| Compound | Case | Method | Remark | Result |
|---|---|---|---|---|
| transition state in the aqueous cleavage of the Ti-O bond of Ti(OH)3-OTi(OH)3 (a cluster model of TiO2) by OH⁻ | 3 further explicit waters, etchant at 1 mol/L, hydrolysis; at this point: Ti-O breaks | B3LYP-D4/C-PCM | - | Ti-O distance (bond to the leaving group) 2.800 Å; magnitude of the imaginary frequency 86 cm-1 |
| transition state 2 for aqueous-phase rupture of the Ti–O bond by F⁻ in a Ti(OH)2F-OTi(OH)3 cluster representing TiO2 | 3 further explicit waters, etchant at 1 mol/L, a path on which the metal first binds the new group; at this point: H transfer | B3LYP-D4/C-PCM | - | Ti-O distance (bond to the leaving group) 1.954 Å; magnitude of the imaginary frequency 694 cm-1 |
| gaseous TiOF2⁻ | doublet, anion of: difluorooxotitanium | ωB97X-D3(BJ) | - | Ti-O distance 1.661 Å; Ti-F distance (center to ligand) 1.887 Å; F-Ti-F angle 120 degrees; F-Ti-O angle 120 degrees |
| second transition state in the aqueous cleavage of the Ti-O bond of Ti(OH)2F-OTi(OH)3 (a cluster model of TiO2) by H2O2 (keeping its O-O bond) | 3 further explicit waters, etchant at 1 mol/L, a path on which the metal first binds the new group; at this point: H transfer | B3LYP-D4/C-PCM | - | Ti-O distance (bond to the leaving group) 1.812 Å; magnitude of the imaginary frequency 494 cm-1 |
| gaseous Ti(OiPr)2⁺ | doublet, cation of: diisopropoxotitanium | ωB97X-D3(BJ) | - | Ti-O distance (center to ligand) 1.739 Å; O-Ti-O angle 130 degrees |
| second transition state for cleavage of the Ti–O bond in the TiO2 cluster model Ti(OH)3-OTi(OH)3 by H2PO4⁻ in water | 3 further explicit waters, etchant at 1 mol/L, a path on which the metal first binds the new group; at this point: Ti-O forms | B3LYP-D4/C-PCM | - | Ti-O distance (bond to the leaving group) 1.834 Å; magnitude of the imaginary frequency 75 cm-1; Ti-O distance (forming bond) 3.009 Å; angle between the forming bond and the bond to the leaving group 90 degrees |
| gas-phase reaction TiCl4 + C6H5OH → Ti(OC6H5)Cl3 + HCl | second reactant: a molecular model of a phenolic hydroxyl; surface modeled: an oxidised carbon mask, or a resist | ωB97X-D3(BJ) | - | Ti-O distance (new bond in the first product) 1.73 Å; Ti-O Mayer bond order (new bond in the first product) 1.08; Hirshfeld charge on the Ti in the first product 0.49 e; H-Cl distance (new bond in the second product) 1.28 Å; H-Cl Mayer bond order (new bond in the second product) 0.99 |
| gaseous Ti(OiPr)4 | - | PBE0-D3(BJ) | - | Ti-O distance (centre to ligand) 1.792 Å; intrinsic atomic orbital charge on the central Ti 1.48 e; Bader charge on the central Ti 2.32 e |
| gaseous TiOBr2⁺ | doublet, cation of: dibromooxotitanium | ωB97X-D3(BJ) | - | Ti-O distance 1.548 Å; Ti-Br distance (center to ligand) 2.409 Å; Br-Ti-Br angle 74 degrees; Br-Ti-O angle 112 degrees |
| gaseous TiOBr2⁻ | doublet, anion of: dibromooxotitanium | ωB97X-D3(BJ) | - | Ti-O distance 1.630 Å; Ti-Br distance (center to ligand) 2.500 Å; Br-Ti-Br angle 122 degrees; Br-Ti-O angle 119 degrees |
| second transition state in the aqueous cleavage of the Ti-O bond of Ti(OH)3-OTi(OH)3 (a cluster model of TiO2) by H2O2 (keeping its O-O bond) | 3 further explicit waters, etchant at 1 mol/L, a path on which the metal first binds the new group; at this point: 2 H transfers | B3LYP-D4/C-PCM | - | Ti-O distance (bond to the leaving group) 1.857 Å; magnitude of the imaginary frequency 397 cm-1 |
| gaseous Ti(OEt)3 | name: triethoxotitanium | ωB97X-D3(BJ) | - | Ti-O distance (center to ligand) 1.801 Å; smallest O-Ti-O angle 119 degrees; largest O-Ti-O angle 121 degrees |
| the transition state in the aqueous cleavage of the Ti-O bond of TiF3-OTi(OH)3 (a cluster model of TiO2) by acid hydrolysis with H3O⁺ | 3 further explicit waters, etchant at 1 mol/L, hydrolysis; at this point: Ti-O breaks | B3LYP-D4/C-PCM | - | Ti-O distance (bond to the leaving group) 3.076 Å; magnitude of the imaginary frequency 64 cm-1 |
| the third transition state in the aqueous cleavage of the Ti-O bond of TiF3-OTi(OH)3 (a cluster model of TiO2) by HCl | 3 further explicit waters, etchant at 1 mol/L, its parts already together, a path on which the metal first binds the new group; at this point: Ti-O breaks | B3LYP-D4/C-PCM | - | Ti-O distance (bond to the leaving group) 3.210 Å; magnitude of the imaginary frequency 70 cm-1 |
| transition state in the aqueous cleavage of the Ti-O bond of Ti(OH)3-OTi(OH)3 (a cluster model of TiO2) by water | 3 further explicit waters, in pure water, hydrolysis; at this point: Ti-O breaks | B3LYP-D4/C-PCM | - | Ti-O distance (bond to the leaving group) 2.945 Å; magnitude of the imaginary frequency 69 cm-1 |
| gaseous TiO | name: titanium monoxide | ωB97X-D3(BJ) | - | Ti-O distance 1.599 Å |
| gaseous Ti(OtBu)3⁺ | singlet, cation of: tris(tert-butoxo)titanium | ωB97X-D3(BJ) | - | Ti-O distance (center to ligand) 1.727 Å; O-Ti-O angle 115 degrees |
| third transition state in the aqueous cleavage of the Ti-O bond of Ti(OH)3-OSi(OH)3 (a cluster model of a silicate of Ti) by H3PO4 | 3 further explicit waters, etchant at 1 mol/L, a path on which the metal first binds the new group; at this point: Ti-O breaks | B3LYP-D4/C-PCM | - | Ti-O distance (bond to the leaving group) 2.926 Å; magnitude of the imaginary frequency 54 cm-1 |
| gaseous Ti(OH) | name: hydroxotitanium | ωB97X-D3(BJ) | a ground state's spin is unsure | Ti-O distance 1.845 Å |
| third transition state (TS3) in the mechanism by which H3PO4 breaks the Ti–O bond of TiF3-OTi(OH)3 (a cluster representing TiO2) in water | 3 further explicit waters, etchant at 1 mol/L, a path on which the metal first binds the new group; at this point: Ti-O breaks | B3LYP-D4/C-PCM | - | Ti-O distance (bond to the leaving group) 3.084 Å; magnitude of the imaginary frequency 78 cm-1 |
| second transition state in the aqueous cleavage of the Ti-O bond of Ti(OH)3-OSi(OH)3 (a cluster model of a silicate of Ti) by HF2⁻ | 3 further explicit waters, etchant at 1 mol/L, a path on which the metal first binds the new group; at this point: Ti-F forms | B3LYP-D4/C-PCM | - | Ti-O distance (bond to the leaving group) 1.858 Å; magnitude of the imaginary frequency 78 cm-1; Ti-F distance (forming bond) 2.721 Å; angle between the forming bond and the bond to the leaving group 78 degrees |